According to r2SCAN on HSE06 geometries, Ga on In's site next to Mo on In's site in bixbyite In2O3 (Ia-3) (charge +2, spin 1/2, on the In site with 6 O at a mean 2.19 Å and the In site with 6 O at a mean 2.19 Å, about C1 symmetry, nucleus: In with 6 O at 2.15 to 2.35 Å, 3.36 Å from the atom with the most spin) (remark: the isotropic part lacks core polarization) has an isotropic hyperfine coupling constant a_iso for ¹¹⁵In of 87.4 MHz and a ¹¹⁵In dipolar hyperfine coupling T (A∥ = A_iso + 2T) of 0.81 MHz.